First-principles data

Task: estimate the HSE06 result for the Sn-Sn pair (Sn_Si–Sn_Si) in low quartz (SiO2).
Answer: net spin moment (charge 0) 0 μB

Q: What does r²SCAN give for a (111)-oriented antiperovskite Ti3AlC surface (top layer a half layer of C, then Ti3Al)?
A: The outer atoms move out from slab middle (C) is -0.23 Å.

Q: What does r²SCAN give for a (110)-oriented Pt7Cu surface (Fm-3m) (top layer a half layer of Pt, then Pt3Cu)?
A: The outer atoms move out from slab middle (Pt) is -0.24 Å.

Q: What does r²SCAN+rVV10 with HSE06 band edges give for a F-on-Se substitution (F_Se) in wurtzite MgSe (growth conditions giving the lowest defect formation energy)?
A: The formation energy with Fermi level at valence band top (charge +1) is -0.76 eV, the formation energy with Fermi level at valence band top (charge 0) is 2.10 eV and the formation energy with Fermi level at valence band top (charge -1) is 5.33 eV.

Q: What does r²SCAN+rVV10 give for a random solid solution of HgCdTe (25.7% Hg) (F-43m)?
A: The mean nearest neighbour distances (Hg–Te) is 2.83 Å and the mean nearest neighbour distances (Cd–Te) is 2.82 Å.

Q: What does r²SCAN+rVV10 with HSE06 band edges give for a Nb antisite on the Cu site (Nb_Cu) in sulvanite Cu3NbTe4 (P-43m)?
A: The unpaired electrons (charge +2) is 0.00, the unpaired electrons (charge +1) is 1, the unpaired electrons (charge 0) is 2 and the unpaired electrons (charge -1) is 1.

Task: estimate the r²SCAN with HSE06 band edges result for Ho on Ag's site in AgNO3 (R3c) (remark: further charges may be stable).
Answer: zero phonon line (hole capture at charge +1) 1.83 eV, relaxation energy (hole capture at charge +1) 1.35 eV, mean phonon energy (hole capture at charge +1) 63 meV and classical barrier to nonradiative capture (hole capture at charge +1) 0.04 eV

Q: What does r²SCAN with HSE06 band edges give for F on O's site in LaNbO4 (I41/a) (in the growth that favours it most)?
A: The formation energy with Fermi level in mid gap is -0.08 eV.

Q: What does r²SCAN give for vacancy-assisted diffusion of substitutional Mg on Sn sites in rutile SnO2 (P42/mnm) (q=-6) (remark: r2SCAN's barrier changed by -0.51 eV from the smaller supercell to the larger, so it may not be converged in the cell's size; The guest and the vacancy have formal charges of one sign, so they may repel, and be kept together only by the definition; In r2SCAN a form with the empty site further from the guest, or the host further rearranged, lies up to 1.0 eV below the lowest compact form; In r2SCAN, at the lowest form, a mostly filled level lies 0.35 eV above the host's conduction edge, so with that method's gap the defect may not hold this charge there)?
A: The migration barrier (in all three dimensions) is 1.79 eV and the top of the highest hop in which the guest moves is 1.77 eV.

Q: What does r²SCAN give for a (010)-oriented La2ScAlS6 surface (P21/c) (top layer S, then S and La, from the bulk band edges)?
A: The ionization energy is 6.30 eV.

Task: estimate the r²SCAN+rVV10 result for the (101) surface of Ba2GeS4 (Pnma) (ending in 2 S over Ba, S and Ge).
Answer: surface energy 0.58 J/m2

Q: What does DD-RSH-CAM give for a N-on-S substitution (N_S) in K2ZnSb(SH)S3 (P-1) (2i site at (0.01, 0.8, 0.29))?
A: The transition level above valence band (+3/+2) is 0.28 eV, the transition level below conduction band (+3/+2) is 4.32 eV, the transition level above valence band (0/-1) is 2.11 eV and the transition level below conduction band (0/-1) is 2.50 eV.